Simulation summary

According to DFT (r2SCAN), La2SiZn2 (No. 12) has a modulus of rigidity of 32.2 GPa, a modulus of elasticity of 79.6 GPa, a Poisson's coefficient ν of 0.24, a crystal density of 5.91 g/cm³, a bulk modulus B of 46.7 GPa and an elastic anisotropy (universal index) of 0.61. At the hybrid DFT (HSE06) level, Cu3FrO2 (No. 164) shows a theoretical smallest direct band-gap energy Eg,dir of 2.75 eV, a theoretical band-gap energy (incl. SOC) of 2.66 eV and a theoretical smallest direct gap including spin–orbit coupling (SOC) of 2.71 eV. At the DFT (r2SCAN) level, Sr3CaHf4O12 (Pm) shows a VB1–VB2 splitting of 0.00 eV. According to r²SCAN+rVV10, AsLa2Pt (No. 63) has a number of 5d electrons per lanthanum atom in filled states of 2.0, a number of 4f electrons per lanthanum atom in filled states of 0.2, a La 4f-band center vs. EF (occupied states) of -2.21 eV, a number of 5d electrons per platinum atom in filled states of 9.0, a Pt 5d-band center vs. EF (occupied states) of -3.31 eV and a number of 4s electrons per arsenic atom in filled states of 1.5.